PET-OMat-S (machine-learned potential) predicts that a neutral carbon-on-silicon antisite defect (C_{Si}) (site 1 of 4) in trigonal C3MoSi2 (No. 156) (48-atom cell, from the pure elements) has a defect formation enthalpy ΔHf of 3.67 eV.

HSE predicts that the trigonal Hg3S2Te(11-20) surface (No. 156) (8.5 Å film) has a theoretical smallest direct gap of 1.448 eV.